crystal & symmetry & case & functional & remark & ΔE$_{f}$ [eV] \\
\hline
NbO2 & I41/a & neutral Nb vacancy, 24-atom cell, Nb-rich & r2SCAN+rVV10 & doubtful: it includes the strain energy of another functional's geometry & 3.21 \\
B2 LuAu & Pm$\bar{3}$m & neutral lutetium vacancy, 32-atom cell, Au-rich & GGA-PBE & - & 0.35 \\
trigonal WMoSTe$_{3}$ & P$\bar{3}$m1 & neutral tungsten-on-tellurium antisite (site 1 of 3), 36-atom cell, from the pure elements & PET-OMat-S (machine-learned potential) & doubtful: it includes the strain energy of another functional's geometry & 4.15 \\
tetragonal VTaC$_{2}$ & P4/mmm & neutral carbon vacancy (next to 4 Ta and 2 V), 32-atom cell, from the pure elements & MACE-MPA-0 (machine-learned potential) & - & -0.04 \\